Zr in P6$_{3}$/mmc, Mo$_{Zr}$
functional: optB86b-vdW on r²SCAN geometries
remark: not checked against measurements
solution energy (against bulk Mo): 1.09 eV

titanium silicide (TiSi$_{2}$) in Fddd, Mo$_{Si}$
functional: r²SCAN
remark: not checked against measurements
solution energy (against bulk Mo and bulk Si): 1.65 eV

vitreous SiO$_{2}$, one NH3 molecule, deepest energy well in a single cell, centered 2.48 Å from the closest atom of the undisturbed matrix, with a closest contact of 2.02 Å between N and Si
functional: PBE0-D3(BJ) on r²SCAN+rVV10 geometries
remark: not checked against measurements; a learned potential made the glass
solution energy (from the free gas, negative if bound): -0.81 eV

an extra Na atom in borosilicate glass with four B to 15 Si, charge +1, Fermi level at mid-gap, mean over cells' lowest sites
functional: r²SCAN
remark: not checked against measurements; the glass is a bond-switching model
solution energy (against bulk Na): -1.69 eV
solution energy (against a free Na atom): -2.77 eV

vanadium nitride (VN) in P$\bar{6}$m2, Al$_{V}$, Δμ$_{i}$ ≤ 0 and vacancy E$_{f}$ ≥ 0 as the only bounds on the rich limits, no limits from other compounds
functional: r²SCAN
remark: not checked against measurements; a structure wasn't relaxed in its final electronic state
solution energy (V-rich, Al from bulk Al): 2.52 eV
solution energy (N-rich, Al from bulk Al): -0.19 eV

organosilicate glass (SiCOH) with one methyl group to three Si (modelled as Si30C10O55H30), one NH3 molecule, at one cell's lowest site, centred 2.63 Å from the nearest atom of the undisturbed glass, closest contact H to O 2.51 Å
functional: r²SCAN on r²SCAN+rVV10 geometries
remark: not checked against measurements; the glass is a bond-switching model
solution energy (from the free gas, negative if bound): -0.26 eV

Mo atom inserted into amorphous TiO$_{2}$, net charge +4, Fermi energy at midgap, cell average over ground-state sites
functional: DD-PBE0 on r²SCAN geometries
remark: not checked against measurements; a learned potential made the glass; charge or spin leaves the guest in some cells; an electronic state is unsure
solution energy (against a free Mo atom): -9.38 eV

Mo in Im$\bar{3}$m, B$_{i}$, minimum-energy position, 6 Mo around B, α-B (rhombohedral) as the B source
functional: PBEsol on rescaled r²SCAN geometries
remark: the same calculation in r2SCAN missed its lab check on heats of solution
solution energy (without zero-point energy): 1.67 eV

TiN in Fm-3m, W on Ti's site
functional: r²SCAN
remark: not checked against measurements
solution energy (against bulk W and bulk Ti): 3.79 eV

Ru atom inserted into amorphous TiO$_{2}$, charge 0 e, most stable site in each amorphous cell, cell-averaged
functional: DD-PBE0 on r²SCAN geometries
remark: not checked against measurements; a learned potential made the glass
solution energy (against a free Ru atom): -3.46 eV

CuAl2 in I4/mcm, Ta on Al's site, rich limits set by the pure elements or spontaneous vacancies, ignoring other compounds
functional: optB86b-vdW on r²SCAN geometries
remark: not checked against measurements
solution energy (Cu-rich, Ta from bulk Ta): 0.31 eV
solution energy (Al-rich, Ta from bulk Ta): 0.55 eV

interstitial Sn atom in amorphous hydrogenated silicon nitride, a-SiN:H, containing 20 at.% H, net charge +2, Fermi energy at midgap, cell average over ground-state sites
functional: PBEsol on r²SCAN geometries
remark: not checked against measurements; the glass is a bond-switching model; the guest binds to a flaw of the glass in some cells
solution energy (against bulk Sn): 2.47 eV
solution energy (against a free Sn atom): -1.09 eV